Compound, Space group, System, Functional, Remark, Result
NiAs-type AlAs, -, [0001] axis strained uniaxially by -1%, GFN1-xTB (tight binding), doubtful: it relaxed to a cell whose proportions differ from the given one's by over 8%, lowest optical phonon frequency at Γ (imaginary shown as negative) 122.6 cm-1
WPt4Al3, P4/mmm, -, PET-OMat-S (machine-learned potential), -, lowest optical phonon frequency at Γ (imaginary shown as negative) 36.90 cm-1
Sr2AgO2Br, R-3m, -, r2SCAN, -, lowest optical phonon frequency at Γ (imaginary shown as negative) 54.06 cm-1; direction-averaged lattice contribution to the thermal conductivity at room temperature 4.528 W/m-K; phonon thermal conductivity perpendicular to the c-axis at room temperature 4.778 W/m-K; phonon thermal conductivity along the c-axis at room temperature 4.028 W/m-K; average κL at room temperature (isotopically pure) 4.574 W/m-K
Cu3AsS4, P-43m, ε_biax = +2.4% in the (001) plane, PBEsol, -, lowest optical phonon frequency at Γ (imaginary shown as negative) 80.62 cm-1
CsZnAs, P4/nmm, -, LDA, -, lowest optical phonon frequency at Γ (imaginary shown as negative) 47.42 cm-1
CaYIr4, F-43m, "+3% biaxial strain parallel to (001), zero out-of-plane strain", HISS, doubtful: this method may have relaxed the cell to another structure than the given one, lowest optical phonon frequency at Γ (imaginary shown as negative) 47.38 cm-1
ordered Hg0.25Zn0.5Cd0.25S0.25Se0.75, Cm, "+1.5% biaxial strain parallel to (001), zero out-of-plane strain", Stillinger-Weber (force field), -, lowest optical phonon frequency at Γ (imaginary shown as negative) 62.47 cm-1
PtAu2In, I-4m2, -, PBEsol, -, lowest optical phonon frequency at Γ (imaginary shown as negative) 64.10 cm-1; phonon contribution to the basal-plane electrical resistivity at room temperature 12.63 μΩ-cm; phonon-limited electrical resistivity ρc at room temperature 6.877 μΩ-cm; total EPC strength λ 0.353; mean free path of electrons at room temperature 12.30 nm
Sr2GeSe4, P21/m, -, PBEsol, -, lowest optical phonon frequency at Γ (imaginary shown as negative) -43.88 cm-1
Sc2IrCu, Fm-3m, ε_biax = +0.8% in the (110) plane, MACE-MPA-0 (machine-learned potential), -, lowest optical phonon frequency at Γ (imaginary shown as negative) 73.40 cm-1
Ti2CoAl, F-43m, -, SevenNet-0 (machine-learned potential), -, lowest optical phonon frequency at Γ (imaginary shown as negative) 51.24 cm-1
SrCu2Te2, I4/mmm, [100] axis strained uniaxially by -1.2%, r2SCAN, -, lowest optical phonon frequency at Γ (imaginary shown as negative) 25.82 cm-1
Ta5Cu, Cmmm, -, PBEsol, -, lowest optical phonon frequency at Γ (imaginary shown as negative) 80.93 cm-1; total EPC strength λ 0.921; mean free path of electrons at room temperature 2.435 nm
Ti2Mo2Ru, I4/mmm, -, PET-OMat-S (machine-learned potential), -, lowest optical phonon frequency at Γ (imaginary shown as negative) 121.0 cm-1
Ca2Cu2AsSb, P-6m2, "+2.4% biaxial strain in the (10-10) plane, other dimensions held", PBEsol, -, lowest optical phonon frequency at Γ (imaginary shown as negative) 59.54 cm-1
1T-HfSe2, P-3m1, +3% shear strain between [1-100] and [0001], MACE-MPA-0+D3(BJ) (machine-learned potential), -, lowest optical phonon frequency at Γ (imaginary shown as negative) 121.0 cm-1